Calculated properties

CuPt-ordered InAs0.5Sb0.5 was studied in GGA-PBEsol (remark: doubtful), where its density of states N(E) averaged over approximately EF ± 0.2 eV equals 0.042 states/eV per atom. Fe2GaGeMn4 (Pmmm, #47) was studied in GGA-PBEsol (remark: doubtful: the average over energy may be far from the value at the Fermi level itself, and can even change the other way), where its density of states N(E) averaged over approximately EF ± 0.2 eV equals 0.741 states/eV per atom. Within GGA-PBEsol, Al5Cu2Ni2Ru (P4mm, #99) is found to have a density of states N(E) averaged over approximately EF ± 0.2 eV of 0.278 states/eV per atom, a Hill shear modulus of 84.74 GPa, an E_VRH of 216.4 GPa, an elastic stiffness coefficient c11 of 235.3 GPa, an elastic stiffness coefficient c12 of 128.0 GPa and an elastic stiffness coefficient c13 of 120.5 GPa. Cd3Nb4 (I4/mmm, #139) was studied in GGA-PBEsol, where its density of states N(E) averaged over approximately EF ± 0.2 eV equals 1.017 states/eV per atom.